Calculated properties

monoclinic Zr2Te (space group C2/m), (100) surface, slab thickness = 7.6 Å by r2SCAN -> near-Fermi-level density of states (DOS, window half-width ≈ 0.2 eV) 1.065 states/eV per atom
tetragonal CaCo4Sn6 (space group I-42m), (001) surface, slab thickness = 9.3 Å by HSE06 -> near-Fermi-level density of states (DOS, window half-width ≈ 0.2 eV) 0.278 states/eV per atom
monoclinic Ni3Cu7 (space group C2/m), (010) surface, slab thickness = 3.5 Å by r2SCAN+rVV10 -> near-Fermi-level density of states (DOS, window half-width ≈ 0.2 eV) 0.957 states/eV per atom
PtAg5 (space group P4/mmm) by rMS-RPBEl -> near-Fermi-level density of states (DOS, window half-width ≈ 0.2 eV) 0.344 states/eV per atom
MnP-type zirconium monotelluride by r2SCAN+D3(BJ)-ATM+SOC -> near-Fermi-level density of states (DOS, window half-width ≈ 0.2 eV) 0.392 states/eV per atom
orthorhombic Y3GeTe2 (space group Immm), (100) surface, slab thickness = 4.2 Å by r2SCAN -> near-Fermi-level density of states (DOS, window half-width ≈ 0.2 eV) 0.607 states/eV per atom
tetragonal Ta2MoSi2 (space group P4/mbm), (100) surface, slab thickness = 13.1 Å by PBEsol -> near-Fermi-level density of states (DOS, window half-width ≈ 0.2 eV) 0.478 states/eV per atom
LaScAl2 (space group P4/mmm), (110) surface, 5.0 Å film by PBEsol -> near-Fermi-level density of states (DOS, window half-width ≈ 0.2 eV) 0.829 states/eV per atom